First-principles data

| Formula | Symmetry | Functional | ⟨ε2^inter⟩ (800–2500 nm) |
|---|---|---|---|
| V₂Rh₃In | P4/mmm | r2SCAN | 54 |
| MgPd₅Cu₄ | P4/mmm | r2SCAN | 26 |
| Sr₂InAs₂ | Cmc2₁ | r2SCAN+rVV10 | 4.0 |
| Zr₃PdPt₂Al₃ | P6̄2m | r2SCAN | 27 |
| Mg₃WRh₄ | I4/mmm | r2SCAN | 40 |
| RuPt₂Al₄ | R3̄m | r2SCAN | 20 |
| BaCu₂Si₃ | Cmcm | r2SCAN | 23 |
| Y5PtTe4 | I4/mmm | r2SCAN+rVV10 | 18 |
| MgVIr₂ | P4/mmm | r2SCAN | 27 |
| CaLaPdGe₂ | C2/m | r2SCAN | 20 |
| LaHfAuAs₃ | P2₁/m | r2SCAN | 17 |
| MgPdAu | Cm | r2SCAN | 29 |
| Sc₅CP₂ | Pbam | r2SCAN | 25 |
| Hf₄Ir₇Si₆ | Im3̄m | r2SCAN | 2.6 |
| La₄Rh₃Cu | Pmm2 | r2SCAN | 28 |
| SrIr₄Si₃ | P4/mmm | r2SCAN | 30 |
| Zr₅Si₂Sb₂ | Cmce | r2SCAN | 37 |
| CaCuGe | Pnma | r2SCAN | 19 |
| Sc4HfGa5 | P4/mmm | r2SCAN | 27 |
| CrRh4Pt4 | I4/mmm | r2SCAN | 74 |
| SrVCoAs₂ | I4̄m2 | r2SCAN | 9.7 |
| La₃Pd₇P₄ | C2/m | r2SCAN | 22 |
| NbSnSb | Fddd | r2SCAN | 25 |
| Ti4Rh3Ir | P4/mmm | r2SCAN | 24 |
| Hf₄Ru₅In | P4/mmm | r2SCAN | 16 |
| Sc₈GeAs₃Te₄ | R3̄m | r2SCAN | 4.5 |
| Sc₂CuAs | P2₁/m | r2SCAN | 18 |
| LaGa2Al | C2/m | r2SCAN | 34 |
| Pd₂Ag₂AuIn₂ | C2/m | r2SCAN | 33 |
| BaSrCa₂In₄ | R3̄m | r2SCAN | 22 |
| LaNiPdSi₂ | I4̄m2 | r2SCAN | 25 |
| Ag2HfSn | P4/mmm | r2SCAN | 21 |